GGA-PBEsol predicts that W3Mo (Ama2) has a formation energy of 0.1 eV/atom.